Computed values

When HfTiVN3 (C2/m) is calculated with LAK, the near-Fermi-level density of states (DOS, window half-width ≈ 0.4 eV) is 0.354 states/eV per atom, the spin polarization near EF is 9.03 % and the largest local spin magnetic moment μ_spin is 1.891 Bohr magnetons.
We ran r2SCAN+rVV10 on Zr2GeSiTe8 (Pmmm) and found that its near-Fermi-level density of states (DOS, window half-width ≈ 0.4 eV) is 0.572 states/eV per atom.
When In2AlN2As (#6) (under biaxial strain of +1.6% in the (010) plane) is calculated with r2SCAN, the near-Fermi-level density of states (DOS, window half-width ≈ 0.4 eV) is 0.132 states/eV per atom.
We ran PBE+D3(BJ) on InB5N5P (#156) and found that its near-Fermi-level density of states (DOS, window half-width ≈ 0.4 eV) is 0.229 states/eV per atom.
When Ti2Co2GeSi (#174) is calculated with r2SCAN, the near-Fermi-level density of states (DOS, window half-width ≈ 0.4 eV) is 0.676 states/eV per atom.
When PtPdTeSe3 (#7) (under biaxial strain of +2% in the (001) plane) is calculated with LDA, the near-Fermi-level density of states (DOS, window half-width ≈ 0.4 eV) is 0.262 states/eV per atom.
We ran PBEsol on Ta4CN (#157) and found that its near-Fermi-level density of states (DOS, window half-width ≈ 0.4 eV) is 0.331 states/eV per atom.
When trinickel boride (#62) is calculated with SCAN, the near-Fermi-level density of states (DOS, window half-width ≈ 0.4 eV) is 0.858 states/eV per atom.
When ordered Hf0.25Ti0.75Si2 (#44) (under +4.5% shear between [001] and [010]) is calculated with r2SCAN, the near-Fermi-level density of states (DOS, window half-width ≈ 0.4 eV) is 0.267 states/eV per atom.
When HfZrTi2Si8 (#38) is calculated with AM05, the near-Fermi-level density of states (DOS, window half-width ≈ 0.4 eV) is 0.273 states/eV per atom.
When nickel monoselenide (#63) (constrained to the VSe lattice) is calculated with PBEsol, the near-Fermi-level density of states (DOS, window half-width ≈ 0.4 eV) is 0.808 states/eV per atom.
We ran PBE on Au5Ag6In3 (#156) and found that its near-Fermi-level density of states (DOS, window half-width ≈ 0.4 eV) is 0.265 states/eV per atom.
When FeNi2 (#65) is calculated with PBE, the near-Fermi-level density of states (DOS, window half-width ≈ 0.4 eV) is 0.872 states/eV per atom, the spin polarization near EF is -60.98 %, the largest local spin magnetic moment μ_spin is 2.805 Bohr magnetons and the energy difference ΔE with respect to the I4/mmm ordered configuration is -20.95 meV per atom.
When Li13Sn5 (#164) is calculated with r2SCAN+D3(BJ)-ATM, the near-Fermi-level density of states (DOS, window half-width ≈ 0.4 eV) is 0.173 states/eV per atom.
We ran PBE on Fe9Pt2Pd (P4/mmm) and found that its near-Fermi-level density of states (DOS, window half-width ≈ 0.4 eV) is 1.090 states/eV per atom, its spin polarization near EF is -57.89 % and its largest local spin magnetic moment μ_spin is 2.714 Bohr magnetons.
When NbHf3O8 (P2/m) (+3% uniaxial strain along [010]) is calculated with LDA (remark: doubtful), the near-Fermi-level density of states (DOS, window half-width ≈ 0.4 eV) is 0.297 states/eV per atom.